Computed values

r2SCAN+rVV10 predicts that a free-standing (110) film of 4 cation layers cut from tetragonal (P42/nmc) ZrO2 (indexed on a 3.6 × 3.6 × 5.2 Å cell, bare, held to its symmetry) (remark: not checked against measurements; keeps its phase only while its symmetry is held) has an average Bader charge per cation in cation layer 1 from each surface, both sides averaged of 2.61 e and an average Bader charge per cation in cation layer 2 from each surface, both sides averaged of 2.67 e.